Simulation summary

r2SCAN+rVV10 predicts that HfNbSe3Te (P3m1) has a calculated energy gap of 0.0 eV.

r2SCAN+D3(BJ) predicts that tetragonal F (I4/m) (at 4 GPa) has a calculated minimum direct band gap of 3.554 eV.